First-principles data

Within DFT-r2SCAN, the point defect V_Cu^× in tetragonal KCu4Se3 (potassium copper selenide) (No. 123) (32-atom supercell) is found to have a density of states within about 0.4 eV of the Fermi level of 0.538 states/eV per atom.